r²SCAN run on cubic francium bismuth nitride FrBiN₂ in Fd-3m, no. 227, at the lattice parameters of FrNbN₂ finished: mean nearest-neighbor separation = 2.374 Å, average distance from the Bi site to its 4 nearest neighbors = 1.932 Å
MACE-MPA-0 (machine-learned potential) run on tetragonal AuSbO₄ in I-4, no. 82 (remark: doubtful: it relaxed to a cell whose proportions differ from the given one's by over 8%) finished: C44 = 11.81 GPa, ν_VRH = 0.269, longitudinal sound speed in the polycrystalline material = 2.748 km s⁻¹, transverse sound velocity v_t of the polycrystalline aggregate = 1.546 km s⁻¹, Debye temperature (elastic) = 200.4 K